Within PBEsol on r2SCAN geometries, slip by 1/2[1-10] on (111) in CdTe (F-43m) (in the shuffle set, under 3% tensile strain along the plane's normal, counting the work against that constant stress) (remark: not checked against measurements) is found to have an unstable stacking fault energy γ_usf with relaxation only normal to the slip plane of 480 mJ/m².
Within scalar-relativistic PBE0, the V + V system (two neutral atoms in free space) (lowest electronic state found, classical scattering by the repulsive part of the potential, by centre-of-mass energy) (remark: not checked against measurements) is found to have a momentum transfer cross-section σ_mt at a collision energy of 100 eV of 2.81 Å², a momentum transfer cross-section σ_mt at a collision energy of 300 eV of 1.77 Å², a momentum transfer cross-section σ_mt at a collision energy of 1000 eV of 0.978 Å² and a momentum transfer cross-section σ_mt at a collision energy of 3000 eV of 0.478 Å².
Within optB88-vdW//r2SCAN+rVV10, the reaction Hf(NMe2)4 → C8H23HfN4* + H* (by C-H scission, on the surface's metal atoms; Hf(NMe2)4 = tetrakis(dimethylamido)hafnium) at a full inhibitor layer of butylphosphonic acid (bound by BuPO3H2 → PC4H10O3* + ½ H2; 5.6 per nm²) on clean TiN(100) surface (1.78 nm² cell) (remark: not checked against measurements; a surface atom is drawn up, over an unknown barrier; from a constrained structure, not a true saddle; its electronic state is in doubt) is found to have a ΔE_TS (vs. separated reactants) of 8.93 eV, an activation barrier relative to the adsorbed state of 9.66 eV and a ΔE_TS = E_TS(with inhibitor) − E_TS(without inhibitor), best site on each surface of 10.70 eV.
Within HSE06-D3(BJ)//r2SCAN+rVV10, MoO2Cl2 adsorbed on a full inhibitor layer of methanesulfonic acid (bound by MeSO3H + OH* → CH3SO3* + H2O; 3.4 per nm²) on a-SiO2 with a surface OH coverage of 4.1 per nm² (1.45 nm² cell) (remark: not checked against measurements; one patch of a glass that a learned potential made; the slab has a lower form) is found to have a molecular adsorption energy (negative if bound) of -0.71 eV.
SiH3 adsorbed on Mo(110) with an O precoverage of 8.0 nm⁻² (1.12 nm² cell) was studied in r2SCAN+rVV10//rev-vdW-DF2 (remark: the same calculation in rev-vdW-DF2 missed its lab check on clean surfaces; the layer rearranges into a higher form than its reference, and a lower one may exist; an adsorbed state may be short-lived), where its E_f (vs. SiH4(g), H2(g)) equals -1.46 eV and its E_ads − E_ads(clean surface), positive if weaker equals 0.91 eV.
the first transition state in the aqueous cleavage of the Si-O bond of SiH2(OSiH3)-OSiH3 (a cluster model of hydrogen silsesquioxane) by HF2⁻ (3 further explicit waters, etchant at 1 mol/L, associative path; at this point: Si-F forms) was studied in B3LYP-D4/C-PCM, where its d(Si–O) for the bond to the leaving group equals 1.647 angstrom, its magnitude of the imaginary vibrational frequency equals 72 1/cm, its length of the partially formed Si-F bond equals 2.221 angstrom and its entering group–reaction centre–leaving group angle equals 83 °.
the gas-phase reaction BF3(OMe2) → BF3 + Me2O was studied in r2SCAN-D4//PBE0-D3(BJ) (remark: this method missed its lab check), where its bond strength as the dissociation enthalpy at T = 298 K equals 60.5 kJ mol⁻¹.
Within optB88-vdW//r2SCAN+rVV10, tetrakis(dimethylamido)hafnium adsorbed on a full inhibitor layer of 3-hexyne (bound by hexyne + H* → C6H11*; 2.8 per nm²) on Cu2O(100) slab with 5.6 bridge-bonded OH per nm² (native Cu oxide model) (1.43 nm² cell) (remark: not checked against measurements) is found to have a molecular adsorption energy (negative if bound) of -0.78 eV.
Within r2SCAN, an N atom (bonded to 6 Ti at 2.08 to 2.15 Å; 3.0 Å from the defect's centre; 1.1 Å into the electrode from the electrode's outer plane that the polarization points away from) at an O vacancy (1.3 Å outside the electrode's outer plane that the polarization points away from) in a stack of orthorhombic Hf0.5Zr0.5O2 sandwiched between two TiN(111) electrodes with 5.6 extra O/nm² (remark: one small model of the interface; the oxide has a head-to-head domain wall) is found to have a Bader charge on N in the ground state of -1.88 e.
N,N'-diisopropyl-N'',N''-dimethylguanidine adsorbed on bare Cu(111) (coverage 0.67 per nm², intact) was studied in vdW-DF2, where its shortest N_ads–Cu_surf bond distance equals 2.13 angstrom.
Within scalar-relativistic Hartree-Fock, a single gas-phase pair of neutral O and Os atoms (lowest electronic state found, head-on collision, by centre-of-mass energy) (remark: not checked against measurements; lacks spin-orbit coupling, which matters here) is found to have a distance of closest approach r_0 at E = 1 eV of 1.444 angstrom, a distance of closest approach r_0 at E = 3 eV of 1.387 angstrom, a distance of closest approach r_0 at E = 10 eV of 1.238 angstrom, a distance of closest approach r_0 at E = 30 eV of 1.075 angstrom and a distance of closest approach r_0 at E = 100 eV of 0.869 angstrom.
Within PBEsol ΔSCF on r2SCAN geometries, an interstitial nitrogen atom in corundum (Al2O3) (charge +3, atom: Al with 6 O at 1.82 to 2.17 Å and 1 N at 2.19 Å, 2.2 Å from the defect) (remark: such values missed their lab check, which had only other elements; metastable, as the same atoms form a lower defect) is found to have an Al 2p core-level binding energy shift from the defect-free crystal of 1.48 eV.
Within HSE06-D3(BJ) on r2SCAN+rVV10 geometries, a bilayer of WSSe (Se-W-S from the bottom) on MoSSe (S-Mo-Se from the bottom) in AbA AbA stacking (sites lettered from the bottom, anions in capitals, strained to a common lattice) (remark: not checked against measurements) is found to have an electrostatic potential difference (vacuum above minus vacuum below) of 46.5 mV.
The etch step (*N)3Si(NH2) + HF(g) → (*N)3SiF + NH3(g) (HF replacing NH2) on amorphous Si3N4 slab bearing 4.3 NH2 and 4.3 NH per square nanometer of surface (at the Si that starts bonded to N at 1.72, N at 1.75, N at 1.77 and N at 1.77 Å, whose 1.72 Å bond breaks, 1.16 nm² cell) was studied in r2SCAN+rVV10 (remark: its edge-sharing tetrahedra may be unusually reactive; one patch of a glass that a learned potential made; one site of one small amorphous model; the surface is metastable, as it has a lower form), where its r(Si–F) (newly formed bond, product) equals 1.61 angstrom.
Within transition-state theory on rev-vdW-DF2//r2SCAN+rVV10 (no better than guessing on published processes), the initial uptake of MoCl5 after the inhibitor (dimethylamino)trimethylsilane (100 Pa; a full layer wherever it stays) on bare NiSi(010), in the setting Pnma, whose b is the shortest axis versus amorphous SiO2 with 4.1 OH per nm² (precursor at 10 Pa) (remark: this method missed its lab check on sticking probabilities; first steps on ideal surfaces, not a film's selectivity; one patch of a glass that a learned potential made; the slab has a lower form; this approach missed its lab check on selectivity; uptake on NiSi(010) may be too high) is found to have a base-10 logarithm of the NiSi(010)-to-SiO2 uptake rate ratio at 250 °C of 17.3.
Within r2SCAN molecular dynamics, the recoil ejection of Ge from the surface of bare Si0.5Ge0.5(100), with buckled dimers (p(2×2)) (kick 25° from the outward normal at a random open azimuth to the Ge atom, which has 2 Ge-Ge and 1 Ge-Si bonds to the surface and is outermost, 1.22 nm² cell at 0 K, one trajectory after a recoil of 6.7 eV) is found to have a pull-back force on Ge at 13.9 fs of 2.47 eV/Å, a pull-back force on Ge at 28.49 fs of 3.10 eV/Å, a pull-back force on Ge at 49.69 fs of 2.28 eV/Å, a pull-back force on Ge at 76.74 fs of 1.29 eV/Å, a pull-back force on Ge at 108.53 fs of 0.75 eV/Å and a pull-back force on Ge at 160.21 fs of 0.34 eV/Å.
A Ga atom (bonded to 4 O; 2.78 Å from the defect) at interstitial H (charge -1; as H on metal; nearest metals Ga at 1.6 Å, Ga at 2.2 Å, In at 2.2 Å, Ga at 2.8 Å and Zn at 3.0 Å) in amorphous InGaZnO4 (cooled at 270 K/ps) was studied in HSE06 on r2SCAN geometries (remark: such values missed their lab check; a learned potential made the glass; usually not the lowest form at this charge; the sign means little, as η is near 1), where its ⁷¹Ga quadrupole coupling constant (C_Q) equals -14.7 MHz.
Vacancies created by randomly removing Mo atoms in Mo3Si (Pm-3n, No. 223) (12.0 per 100 lattice sites, or 16% of the Mo sites) was studied in PBEsol, where its shortest Si–Si distance equals 3.89 angstrom, its d_min(Si–Mo) equals 2.50 angstrom and its shortest Mo–Mo distance equals 2.32 angstrom.
Within r2SCAN-D4//ωB97X-D3(BJ), the IrHCl + Cl channel of gas-phase IrHCl2 dissociation (remark: not checked against measurements) is found to have an energy required to break the bond at T = 0 K of 4.12 eV.
Within harmonic transition-state theory on r2SCAN+rVV10//rev-vdW-DF2, CNH2(ads) → NH2(ads) + C(ads) on Ni(111) (remark: the same calculation in rev-vdW-DF2 missed its lab check on barriers) is found to have a log10 k_fwd (s⁻¹) at 200 °C of -7.1, a log10 k_fwd (s⁻¹) at 300 °C of -3.7, a log10 k_fwd (s⁻¹) at 400 °C of -1.4 and a lg(k_rev/s⁻¹) at 300 °C, site-normalised, unit coverages of 1.6.
Within r2SCAN, an O atom (bonded to 3 Ga; 2.56 Å from the defect) at interstitial H (charge +1; as a hydroxyl; nearest metals Ga at 2.4 Å, Ga at 2.4 Å, Ga at 2.7 Å, Ga at 2.8 Å and Ga at 3.2 Å) in amorphous mixed oxide of indium, gallium and zinc in the atomic proportions 1:2:1 (remark: not checked against measurements; a learned potential made the glass; includes a lasting rearrangement of the glass; without the cell's charged background, about 0.2 eV higher per unit of positive charge; with the core hole its sign may differ) is found to have a ΔE_B(O 1s, initial state) with respect to the pristine-film O average of -0.18 eV and a change in the atom's initial-state O 1s binding energy on introducing the defect of -0.05 eV.
the Cl⁺ + Au + 2e⁻ channel in the electron ionization of gas-phase AuCl was studied in ωB97M-V//ωB97X-D3(BJ) (remark: not checked against measurements), where its thermochemical threshold E_th(0 K) equals 15.95 eV.
LuPt (Pnma, No. 62) (r2SCAN structure, axes b < c < a) was studied in LAK, where its areal ballistic conductance for transport normal to the (111) plane equals 0.503 ×10¹⁵ S/m².
One triplet O2 molecule in amorphous porous organosilicate (SiCOH) with a 2:3 molar ratio of methyl groups to silicon (Si27C18O45H54 structural model) was studied in transition-state theory on PBE0-D3(BJ) on r2SCAN+rVV10 geometries (remark: not checked against measurements; the glass is a bond-switching model; the search can miss sites where the gas takes an electron or reacts; may be far too high, as there is hardly a barrier; uncertain by an order of magnitude or more; a real film may be far more permeable; in some cells the top is approximate, as no saddle converged, or a lower path may be missing), where its common logarithm of the infinite-dilution permeability in mol m⁻¹ s⁻¹ Pa⁻¹ at T = 25 °C (median of 5 supercells) equals -11.2, its common logarithm of the infinite-dilution permeability in mol m⁻¹ s⁻¹ Pa⁻¹ at T = 200 °C (median of 5 supercells) equals -11.7 and its common logarithm of the infinite-dilution permeability in mol m⁻¹ s⁻¹ Pa⁻¹ at T = 400 °C (median of 5 supercells) equals -11.9.
Within r2SCAN, a-In-Ga-Zn-O (In:Ga:Zn = 4:2:3) containing an H_i defect (mean over sites) (remark: a learned potential made the glass; not checked against measurements; some of its traps are shallow in r2SCAN, and may ionise in a larger cell) is found to have an energy of a hydroxyl group with two neighbouring trapped electrons, referenced to the hydride (net charge -1) of -0.38 eV.
Within scalar-relativistic r2SCAN, a single gas-phase pair of neutral Na and Cd atoms (lowest electronic state found, classical scattering by the repulsive part of the potential, by centre-of-mass energy) (remark: not checked against measurements) is found to have a momentum transfer cross-section σ_mt at a collision energy of 100 eV of 3.59 Å², a momentum transfer cross-section σ_mt at a collision energy of 300 eV of 2.11 Å², a momentum transfer cross-section σ_mt at a collision energy of 1000 eV of 1.03 Å² and a momentum transfer cross-section σ_mt at a collision energy of 3000 eV of 0.489 Å².
Within scalar-relativistic Hartree-Fock, a single gas-phase pair of neutral Ar and La atoms (lowest electronic state found, relative to the separate atoms) (remark: not checked against measurements) is found to have an E_int at R = 0.6 Å of 1001.6 eV, an E_int at R = 0.7 Å of 609.7 eV, an E_int at R = 0.8 Å of 397.8 eV, an E_int at R = 0.9 Å of 271.5 eV, an E_int at R = 1 Å of 189.3 eV and an E_int at R = 1.1 Å of 131.3 eV.
Within transition-state theory on r2SCAN+rVV10, the reaction Si-OH + NH3 → Si-NH2 + H2O of one molecule with one Si-OH bond in SiO2 glass with six Si atoms per OH group (represented by Si36O75H6) (at one 1.62 Å bond picked for a low product, with the attacked Si bonded to 4 O, and the leaving O to 1 H and 1 Si at an angle of 114° to the bond) (remark: not checked against measurements; the glass is a bond-switching model; other bonds change too; may be several orders of magnitude too high; the highest of 2 saddles; includes the molecule's move from another atom, where it may react more easily; no tunnelling or back reaction) is found to have a common logarithm of the rate constant in s⁻¹ at T = 25 °C, given a molecule neighboring the bond of -13.7.
A tin substitutional on indium in zincblende InP (F-43m, No. 216) (charge +1, no free-carrier scattering) was studied in r2SCAN + T-matrix and Boltzmann transport (remark: this method missed its lab check on dopants that give free carriers; the defect's scattering is probably a little low), where its phononic thermal conductivity at 300 K with 1 × 10¹⁷ defects per cubic centimeter equals 64.2 W/(m·K), its lattice thermal conductivity κ_L (300 K, 1e18 defects/cm³) equals 64.1 W/(m·K), its κ_ph (T = 300 K, n_def = 1 × 10¹⁹ cm⁻³) equals 62.6 W/(m·K), its 300 K lattice thermal conductivity at a defect density of 1E20 cm-3 equals 52.7 W/(m·K) and its lattice thermal conductivity at 300 K for a defect concentration of 1 × 10²¹ cm⁻³ equals 29.3 W/(m·K).
Y adatom on freestanding h-BN monolayer with a one-ring, six-atom pore, 6 rim atoms each bonded to one H was studied in r2SCAN+rVV10 (remark: this method missed its lab check), where its E_bind at the most favourable binding site, free-atom reference, positive when bound equals 1.03 eV, its E_TS (through-sheet penetration, free atom = 0) equals -0.44 eV, its energy at the most stable site relative to bulk Y equals 3.30 eV, its saddle-point energy for Y permeation through the sheet, relative to bulk Y equals 3.90 eV, its lowest-energy-site energy with respect to an adatom on the pristine monolayer equals -0.42 eV and its energy change from an adatom on the pristine sheet to the transition state for crossing the sheet equals 0.18 eV.
Within r2SCAN, a Zn atom (bonded to 4 O at 1.89 to 2.07 Å) in amorphous Ga-Zn oxide (Ga:Zn = 1:2) (defect-free, quenched sample 2) (remark: such values missed their lab check; a learned potential made the glass; the sign means little, as η is near 1) is found to have a ⁶⁷Zn C_Q of 21.9 MHz and a quadrupolar asymmetry parameter η_Q of 0.94.
Within r2SCAN-D4//ωB97X-D3(BJ), the gas-phase dissociative ionization e⁻ + NbEtCl4 → NbEtCl3 + Cl⁺ + 2 e⁻ (remark: not checked against measurements) is found to have a thermochemical threshold E_th(0 K) of 16.40 eV.